Relaxed structures from a DFT study of Si(OEt)4 adsorbed on α-cristobalite SiO2(101) with 4.9 F per nm²

They can include metastable forms and reference structures, such as a clean host or a free molecule. Learned potentials proposed many of the starting structures, and made any amorphous part.

A slab (C8F8H28O60Si33), relaxed in r2SCAN+rVV10 with the first 40 atoms held:
137
Lattice="12.8567 0 0 -2.0524 12.6918 0 0 0 32" pbc="T T F"
H 7.08 2.814 5
H 3.353 5.987 5
H -0.375 9.16 5
H 8.755 12.333 5
H 1.73 0.184 5.474
H 10.859 3.357 5.474
H 7.132 6.53 5.474
H 3.405 9.703 5.474
O 5.86 1.102 6.332
O 2.133 4.275 6.332
O 11.262 7.448 6.332
O 7.535 10.621 6.332
Si 6.589 2.542 6.355
Si 2.862 5.715 6.355
Si -0.866 8.888 6.355
Si 8.264 12.061 6.355
Si 2.254 0.294 6.843
O 9.267 0.518 6.773
Si 11.383 3.467 6.843
O 5.539 3.691 6.773
Si 7.656 6.64 6.843
O 1.812 6.864 6.773
Si 3.929 9.813 6.843
O 10.941 10.037 6.773
O 0 2.816 6.898
O 9.129 5.989 6.898
O 5.402 9.162 6.898
O 1.675 12.335 6.898
Si 5.232 0.017 7.345
O 2.383 1.84 7.29
Si 1.505 3.19 7.345
O 11.512 5.013 7.29
Si 10.634 6.363 7.345
O 7.785 8.186 7.29
Si 6.907 9.536 7.345
O 4.058 11.358 7.29
O 7.806 2.577 7.414
O 4.078 5.75 7.414
O 0.351 8.923 7.414
O 9.48 12.096 7.414
Si 9.105 1.719 7.843
Si 5.376 4.892 7.844
Si 1.652 8.067 7.846
Si 10.778 11.237 7.846
O 10.408 2.673 7.867
O 6.681 5.846 7.866
O 2.954 9.023 7.863
O -0.774 12.191 7.866
O 5.248 0.622 8.845
O 1.524 3.821 8.833
O 10.659 6.984 8.838
O 6.94 10.176 8.828
O 8.901 1.12 9.325
O 5.174 4.295 9.328
O 1.469 7.481 9.331
O 10.573 10.642 9.332
Si 4.702 0.317 10.334
O 0.268 2.034 10.264
Si 0.96 3.495 10.31
O 9.364 5.248 10.302
Si 10.112 6.682 10.326
O 5.674 8.414 10.27
Si 6.385 9.864 10.309
O 1.935 11.559 10.335
O 5.324 10.999 10.744
Si 9.516 1.258 10.814
O 3.648 1.462 10.763
Si 5.78 4.427 10.82
O -0.137 4.59 10.75
Si 2.067 7.576 10.833
O 9.059 7.827 10.757
Si -1.675 10.766 10.826
O 10.985 0.597 10.877
O 7.249 3.76 10.888
O 3.558 6.962 10.891
O -0.207 10.107 10.888
O 9.651 2.807 11.249
Si 12.497 0.964 11.29
Si 8.757 4.141 11.302
O 5.935 5.973 11.259
Si 5.067 7.328 11.297
O 2.167 9.117 11.313
Si 1.295 10.464 11.338
O -1.535 12.311 11.274
O 5.924 0.372 11.39
O 2.177 3.533 11.371
O 11.326 6.703 11.387
O 7.595 9.906 11.373
O 1.109 6.681 11.745
O 8.537 0.468 11.816
Si 3.486 2.695 11.791
O 4.788 3.639 11.814
Si -0.239 5.828 11.795
Si 8.889 9.049 11.796
O 10.195 9.983 11.828
Si 5.182 12.221 11.79
F 12.534 1.582 12.736
F 5.169 7.945 12.74
F 8.791 4.723 12.763
F 1.318 11.084 12.783
H 2.966 5.441 13.112
F 3.284 2.149 13.248
F -0.445 5.246 13.235
F 8.656 8.489 13.242
F 5.003 11.655 13.242
H 11.074 8.152 13.735
H 3.423 9.67 13.953
O 0.218 8.099 14.053
H -0.976 10.511 14.108
C 2.858 5.727 14.162
O 2.673 7.143 14.195
C -1.095 8.4 14.544
H 1.971 5.215 14.551
H 4.972 5.85 14.561
H 4.255 4.259 14.876
C 4.09 5.336 14.947
C -1.236 9.854 14.94
Si 1.507 7.911 15.034
C 3.3 9.944 15.005
H 3.128 11.021 15.052
H 10.59 10.06 15.236
H 11.533 7.743 15.388
H 5.408 10.07 15.401
O 2.132 9.316 15.544
H 4.704 8.476 15.706
C 4.531 9.551 15.789
H -0.578 10.097 15.776
H 3.975 5.596 16.001
O 0.979 7.073 16.322
H 4.41 9.809 16.843
H 2.697 7.373 17.458
C 1.651 7.069 17.583
H 1.643 6.038 17.946
H 0.989 9.019 18.193
C 0.952 7.992 18.555
H -0.092 7.699 18.675
H 1.437 7.951 19.533

A slab (C8F8H28O60Si33), relaxed in r2SCAN+rVV10 with the first 40 atoms held:
137
Lattice="12.8567 0 0 -2.0524 12.6918 0 0 0 32" pbc="T T F"
H 7.08 2.814 5
H 3.353 5.987 5
H -0.375 9.16 5
H 8.755 12.333 5
H 1.73 0.184 5.474
H 10.859 3.357 5.474
H 7.132 6.53 5.474
H 3.405 9.703 5.474
O 5.86 1.102 6.332
O 2.133 4.275 6.332
O 11.262 7.448 6.332
O 7.535 10.621 6.332
Si 6.589 2.542 6.355
Si 2.862 5.715 6.355
Si -0.866 8.888 6.355
Si 8.264 12.061 6.355
Si 2.254 0.294 6.843
O 9.267 0.518 6.773
Si 11.383 3.467 6.843
O 5.539 3.691 6.773
Si 7.656 6.64 6.843
O 1.812 6.864 6.773
Si 3.929 9.813 6.843
O 10.941 10.037 6.773
O 0 2.816 6.898
O 9.129 5.989 6.898
O 5.402 9.162 6.898
O 1.675 12.335 6.898
Si 5.232 0.017 7.345
O 2.383 1.84 7.29
Si 1.505 3.19 7.345
O 11.512 5.013 7.29
Si 10.634 6.363 7.345
O 7.785 8.186 7.29
Si 6.907 9.536 7.345
O 4.058 11.358 7.29
O 7.806 2.577 7.414
O 4.078 5.75 7.414
O 0.351 8.923 7.414
O 9.48 12.096 7.414
Si 9.103 1.719 7.846
Si 5.379 4.894 7.847
Si 1.651 8.065 7.845
Si 10.778 11.238 7.843
O 10.408 2.672 7.866
O 6.681 5.849 7.862
O 2.953 9.021 7.865
O -0.774 12.192 7.866
O 5.251 0.636 8.84
O 1.526 3.809 8.839
O 10.656 6.979 8.841
O 6.941 10.158 8.836
O 8.891 1.13 9.332
O 5.191 4.314 9.333
O 1.456 7.471 9.331
O 10.57 10.64 9.325
Si 4.668 0.345 10.317
O 0.15 2.096 10.262
Si 0.924 3.516 10.307
O 9.316 5.263 10.294
Si 10.069 6.693 10.316
O 5.595 8.43 10.266
Si 6.345 9.862 10.305
O 1.872 11.6 10.284
O 3.611 1.487 10.733
O -0.108 4.69 10.709
O 9.033 7.862 10.721
O 5.304 11.03 10.695
Si 9.465 1.273 10.836
Si 2.03 7.621 10.835
Si -1.705 10.799 10.824
O 10.929 0.601 10.932
Si 5.746 4.456 10.85
O -0.24 10.132 10.925
O 7.212 3.788 10.956
O 3.496 6.962 10.958
O -1.564 12.354 11.234
Si 12.445 0.994 11.296
O 9.608 2.824 11.269
Si 8.726 4.17 11.328
O 5.903 6.011 11.269
Si 5.017 7.348 11.321
O 2.162 9.172 11.263
Si 1.276 10.511 11.31
O 5.863 0.357 11.404
O 2.097 3.501 11.408
O 11.263 6.716 11.403
O 7.534 9.885 11.398
O 8.467 0.49 11.827
Si 3.441 2.697 11.793
O 4.698 3.679 11.773
Si -0.27 5.884 11.783
O 1.015 6.847 11.816
Si 8.864 9.065 11.784
O 10.147 10.032 11.819
Si 5.132 12.212 11.781
F 12.524 1.593 12.748
F 5.108 8.023 12.738
F 8.836 4.787 12.77
F 1.337 11.111 12.763
F 3.273 2.117 13.238
F -0.438 5.285 13.223
H 2.712 5.318 13.23
F 8.694 8.475 13.228
F 4.959 11.576 13.203
H 7.896 2.452 13.777
H 7.006 6.668 14.145
O 6.264 3.591 14.191
O 4.494 5.488 14.208
C 3.068 5.447 14.257
H 2.854 7.593 14.267
H 5.987 0.975 14.509
C 7.277 2.691 14.647
H 2.734 4.579 14.835
H 1.424 6.707 14.832
C 2.516 6.728 14.842
C 6.673 1.429 15.225
Si 5.502 4.644 15.168
C 7.11 6.783 15.229
H 6.899 8.923 15.202
H 7.924 3.193 15.376
H 5.384 8.045 15.448
H 7.457 0.706 15.459
H 8.179 6.788 15.454
C 6.447 8.059 15.693
O 6.539 5.654 15.904
H 2.849 6.857 15.873
H 6.112 1.65 16.133
O 4.718 3.827 16.332
H 6.558 8.173 16.773
C 4.257 4.426 17.547
H 4.34 5.517 17.489
H 3.198 4.171 17.651
H 6.107 4.178 18.608
C 5.057 3.903 18.717
H 4.985 2.816 18.771
H 4.683 4.322 19.653

A slab (C8F8H28O60Si33), relaxed in r2SCAN+rVV10 with the first 40 atoms held:
137
Lattice="12.8567 0 0 -2.0524 12.6918 0 0 0 32" pbc="T T F"
H 7.08 2.814 5
H 3.353 5.987 5
H -0.375 9.16 5
H 8.755 12.333 5
H 1.73 0.184 5.474
H 10.859 3.357 5.474
H 7.132 6.53 5.474
H 3.405 9.703 5.474
O 5.86 1.102 6.332
O 2.133 4.275 6.332
O 11.262 7.448 6.332
O 7.535 10.621 6.332
Si 6.589 2.542 6.355
Si 2.862 5.715 6.355
Si -0.866 8.888 6.355
Si 8.264 12.061 6.355
Si 2.254 0.294 6.843
O 9.267 0.518 6.773
Si 11.383 3.467 6.843
O 5.539 3.691 6.773
Si 7.656 6.64 6.843
O 1.812 6.864 6.773
Si 3.929 9.813 6.843
O 10.941 10.037 6.773
O 0 2.816 6.898
O 9.129 5.989 6.898
O 5.402 9.162 6.898
O 1.675 12.335 6.898
Si 5.232 0.017 7.345
O 2.383 1.84 7.29
Si 1.505 3.19 7.345
O 11.512 5.013 7.29
Si 10.634 6.363 7.345
O 7.785 8.186 7.29
Si 6.907 9.536 7.345
O 4.058 11.358 7.29
O 7.806 2.577 7.414
O 4.078 5.75 7.414
O 0.351 8.923 7.414
O 9.48 12.096 7.414
Si 9.104 1.718 7.843
Si 1.648 8.065 7.844
Si 10.779 11.239 7.842
O 10.407 2.673 7.866
Si 5.378 4.891 7.853
O 6.68 5.849 7.864
O 2.953 9.018 7.866
O -0.774 12.193 7.865
O 5.271 0.648 8.829
O 1.529 3.82 8.833
O 10.659 7.003 8.83
O 6.928 10.156 8.838
O 8.901 1.111 9.323
O 5.204 4.307 9.346
O 1.431 7.474 9.328
O 10.579 10.646 9.328
Si 4.684 0.379 10.306
O 0.205 2.128 10.318
Si 0.966 3.554 10.321
O 9.343 5.294 10.29
Si 10.09 6.727 10.314
O 5.619 8.451 10.331
Si 6.361 9.885 10.325
O 1.894 11.632 10.295
O 3.63 1.537 10.68
O -0.074 4.721 10.723
O 9.052 7.888 10.735
O 5.323 11.055 10.726
Si 9.502 1.277 10.814
Si 2.037 7.632 10.818
Si -1.673 10.814 10.817
O 10.968 0.607 10.906
Si 5.779 4.45 10.858
O 3.499 6.959 10.887
O -0.209 10.144 10.905
O 7.259 3.814 10.962
O 9.664 2.835 11.202
O 2.195 9.186 11.229
O -1.526 12.369 11.224
Si 12.477 1.002 11.308
Si 8.784 4.176 11.309
O 5.892 6.008 11.274
Si 4.998 7.34 11.326
Si 1.305 10.522 11.301
O 5.888 0.408 11.383
O 2.174 3.588 11.387
O 11.294 6.758 11.387
O 7.573 9.932 11.392
O 8.499 0.525 11.825
Si 3.472 2.717 11.78
O 4.797 3.621 11.821
Si -0.25 5.919 11.789
O 1.039 6.879 11.833
Si 8.893 9.103 11.788
O 10.187 10.053 11.825
Si 5.151 12.263 11.783
F 12.521 1.564 12.777
F 8.949 4.743 12.765
F 5.008 7.951 12.774
F 1.363 11.097 12.763
F 3.231 2.041 13.17
F -0.453 5.328 13.226
F 8.713 8.533 13.239
F 4.957 11.674 13.225
H 7.338 6.555 13.548
H 6.35 2.333 13.551
H 2.05 6.002 14.104
O 3.826 5.033 14.255
H 5.559 0.991 14.392
H 1.532 3.575 14.437
O 6.466 4.901 14.358
C 6.074 1.943 14.538
C 6.986 6.227 14.525
H 6.188 6.91 14.835
H 7.986 1.038 14.928
C 2.582 5.418 14.857
Si 5.09 4.433 15.092
O 5.137 2.817 15.161
H 8.903 5.546 15.221
C 1.763 4.22 15.286
C 7.311 1.761 15.39
H 7.842 2.709 15.498
C 8.117 6.236 15.527
H 8.544 7.238 15.599
H 0.821 4.552 15.727
H 2.785 6.069 15.712
H 2.303 3.629 16.028
H 7.041 1.392 16.381
H 7.76 5.944 16.516
O 4.925 5.024 16.601
H 6.592 4.143 17.478
C 5.573 4.454 17.739
H 5.027 3.554 18.041
H 6.154 6.361 18.549
C 5.597 5.473 18.852
H 4.583 5.778 19.11
H 6.07 5.053 19.742

The free adsorbate (C8H20O4Si), relaxed in r2SCAN+rVV10:
33
C8H20O4Si
Si -0.046 -0.114 -0.304
C 2.646 2.229 -0.13
C 1.207 2.243 -0.593
O 0.416 1.359 0.206
H 3.071 1.233 -0.251
H 2.709 2.51 0.922
H 3.241 2.936 -0.712
H 1.142 1.961 -1.65
H 0.773 3.241 -0.487
C -2.877 1.508 -0.815
C -2.578 0.083 -1.23
O -1.184 -0.126 -1.462
H -3.955 1.649 -0.706
H -2.403 1.745 0.139
H -2.51 2.211 -1.564
H -2.925 -0.62 -0.466
H -3.083 -0.158 -2.167
C 1.113 -3.235 -0.875
C 1.266 -1.997 -1.734
O 1.278 -0.807 -0.945
H 1.908 -3.283 -0.129
H 0.153 -3.23 -0.356
H 1.165 -4.133 -1.494
H 2.217 -2.018 -2.272
H 0.462 -1.936 -2.474
C -0.712 0.093 3.196
C -0.051 -0.898 2.265
O -0.682 -0.877 0.982
H -1.776 -0.128 3.291
H -0.259 0.044 4.188
H -0.598 1.107 2.81
H 1.018 -0.677 2.166
H -0.145 -1.917 2.65
